DFT results

Task: estimate the GGA-PBEsol result for Ag(i) diffusion in anatase (TiO2) (path: the lowest for long-range travel, charge +2) (remark: the supercell may bias an open shell's anisotropy; not checked against measurements).
Answer: slope of the migration barrier with tensile biaxial strain in the (001) plane 31 meV/%, slope of the migration barrier with tensile strain under uniaxial stress along [100] (minimum over orientations) -85 meV/% and slope of the migration barrier with tensile strain under uniaxial stress along [100] (maximum over orientations) 111 meV/%

Task: estimate the GGA-PBEsol result for Cu migration by the interstitial mechanism in wurtzite BeO (space group P63mc) (path: the lowest for long-range travel within one plane, charge 0) (remark: a rival form or path lies close; the supercell may bias an open shell's anisotropy; not checked against measurements).
Answer: slope of the migration barrier with tensile biaxial strain in the (001) plane 25 meV/%, slope of the migration barrier with tensile strain under uniaxial stress along [100] (minimum over orientations) 5 meV/% and slope of the migration barrier with tensile strain under uniaxial stress along [100] (maximum over orientations) 11 meV/%

Q: What does HSE give for Mn migration by the interstitial mechanism in HfSiO4 (space group I41/amd) (path: the lowest for long-range travel along one line, charge +3) (remark: the supercell may bias an open shell's anisotropy; not checked against measurements)?
A: The slope of the migration barrier with tensile biaxial strain in the (001) plane is -50 meV/% and the slope of the migration barrier with tensile strain under uniaxial stress along [100] is -24 meV/%.